Calculated properties

Formula & Case & Functional & Remark & Result \\
\hline
zinc-blende gallium(III) arsenide & substitutional silicon impurity at the gallium site complexed with the gallium vacancy, charge -1, spin 1/2, about C1 symmetry, nucleus: As with 4 Ga at 2.46 to 2.50 Å, 4.08 Å from the atom with the most spin & HSE06 & the isotropic part lacks core polarization; in a test radical the isotropic part was over 25% off the all-electron value & Fermi contact hyperfine constant of ⁷⁵As 23.5 MHz; ⁷⁵As dipolar hyperfine coupling A$_{dip}$ (A∥ = A$_{iso}$ + 2A_dip) 18.3 MHz \\
rutile stannic oxide & substitutional manganese impurity at the tin site, neutral, 3 unpaired electrons & PBEsol & - & d(Mn–O) for the 4 closest O atoms 1.93 Å; Mn–O stretching force constant for the 4 nearest O neighbors 3.7 eV/Å²; distance from Mn to each of its 5th through 6th closest O neighbors 1.95 Å; Mn–O stretching force constant for the 5th to 6th nearest O atoms 2.5 eV/Å² \\
layered hexagonal Al$_{0.67}$Sc$_{0.33}$N (layers constrained to be planar) co-doped with 4.17% Zn on the cation sublattice and 4.17% O on the anion sublattice & stress-free, one quasi-random Al30Sc16Zn2N46O2 cell & r2SCAN & not checked against measurements & unit-cell parameter a 3.432 Å; cell parameter c 4.321 Å \\
monoclinic gallia & substitutional aluminum impurity at the gallium site complexed with a substitutional calcium impurity at the gallium site, charge +1, spin 1, on the Ga site with 6 O at a mean 2.00 Å and the Ga site with 6 O at a mean 2.00 Å, about C1 symmetry, nucleus: Ga with 4 O at 1.80 to 1.90 Å, 1.9 Å from the atom with the most spin & HSE06 & the isotropic part lacks core polarization & gallium-69 contact hyperfine constant -37.8 MHz; dipolar hyperfine coupling T(⁶⁹Ga) (A∥ = A$_{iso}$ + 2T) 0.98 MHz \\